- Sr5Bi2OS [P4/mmm]: r2SCAN+rVV10 per-atom electron population of the occupied Bi(6s) states 1.8, barycentre of the filled part of the Bi 6s band referenced to the valence band edge Ev -9.88 eV, per-atom electron population of the occupied Bi(6p) states 5.0, barycentre of the filled part of the Bi 6p band referenced to the valence band edge Ev -1.31 eV, per-atom electron population of the occupied O(2p) states 5.4, barycentre of the filled part of the O 2p band referenced to the valence band edge Ev -3.29 eV
- orthorhombic BaCd₂O₃ [Pmmn]: r²SCAN per-atom electron population of the occupied Ba(5p) states 5.9, barycentre of the filled part of the Ba 5p band referenced to the valence band edge Ev -11.55 eV, per-atom electron population of the occupied Cd(4d) states 9.9, barycentre of the filled part of the Cd 4d band referenced to the valence band edge Ev -7.09 eV, per-atom electron population of the occupied O(2p) states 5.3, barycentre of the filled part of the O 2p band referenced to the valence band edge Ev -1.99 eV
- orthorhombic Rh₃PdSn₂ [Pmc2₁]: r²SCAN per-atom electron population of the occupied Rh(4d) states 8.5, EF-referenced center of mass of the occupied Rh 4d partial DOS -2.34 eV, per-atom electron population of the occupied Pd(4d) states 9.3, EF-referenced center of mass of the occupied Pd 4d partial DOS -3.07 eV, per-atom electron population of the occupied Sn(5s) states 1.3, EF-referenced center of mass of the occupied Sn 5s partial DOS -8.41 eV
- C7H8S [P21/c]: r2SCAN+rVV10 per-atom electron population of the occupied C(2p) states 3.1, per-atom electron population of the occupied H(1s) states 0.7, barycentre of the filled part of the H 1s band referenced to the valence band edge Ev -5.69 eV, per-atom electron population of the occupied S(3p) states 4.3, barycentre of the filled part of the S 3p band referenced to the valence band edge Ev -2.37 eV